Calculations on Hf4AuGaN2 (space group P-6m2, hexagonal) with r2SCAN yield a Ga-site V_zz of -15.5 ×10²¹ V/m², an asymmetry parameter of the electric field gradient at Ga of 0.00, an abs(C_Q) for Ga of 64.2 MHz, a max. NQR freq. (Ga) of 32.1 MHz, a N-site V_zz of -0.48 ×10²¹ V/m² and an asymmetry parameter of the electric field gradient at N of 0.00.